C49 HfSi2(001) surface (Cmcm) (film thickness 7.3 Å) was studied in r²SCAN (remark: doubtful: it includes the strain energy of another functional's geometry), where its surface energy per unit area equals 1.58 J m⁻².
Within GGA-PBE, AgIn(100) surface (C2/m) (film thickness 9.6 Å) is found to have a surface energy per unit area of 0.45 J m⁻².
AsCoNiSb(11-20) surface (P3m1) (film thickness 7.4 Å) was studied in GGA-PBE (remark: doubtful: it includes the strain energy of another functional's geometry), where its surface energy per unit area equals 0.88 J m⁻².
The (100) surface of Mg3Zn2HgO6 (C2) (9.8 Å film) was studied in GGA-PBEsol, where its surface energy per unit area equals 1.13 J m⁻².
Within r²SCAN, alpha-SiZr(001) surface (film thickness 7.9 Å) is found to have a surface energy per unit area of 2.39 J m⁻².
Within GGA-PBEsol, Cs2F6Ni(110) surface (Fm-3m) (film thickness 6.2 Å) is found to have a surface energy per unit area of 0.16 J m⁻².
Within GGA-PBEsol, the (11-20) surface of α-MnTe (P63/mmc) (6.3 Å film) (remark: not the ground state; doubtful: it includes the strain energy of another functional's geometry) is found to have a surface energy per unit area of 0.71 J m⁻².
NaTl-type LiZn(111) surface (film thickness 7.0 Å) was studied in GGA-PBEsol, where its surface energy per unit area equals 0.81 J m⁻².
The (100) surface of Sc3Ga2N5 (C2/m) (3.5 Å film) was studied in DFT-LDA, where its surface energy per unit area equals 2.05 J m⁻².
The (010) surface of CuGaSeTe (Cc) (4.1 Å film) was studied in GGA-PBEsol, where its surface energy per unit area equals 0.35 J m⁻².
Within GGA-PBEsol, CCrNb(100) surface (P4/nmm) (film thickness 7.7 Å) is found to have a surface energy per unit area of 3.53 J m⁻².
Within PET-OMat-S (machine-learned potential), MgO2Zn(11-20) surface (R-3m) (film thickness 9.1 Å) is found to have a surface energy per unit area of 1.69 J m⁻².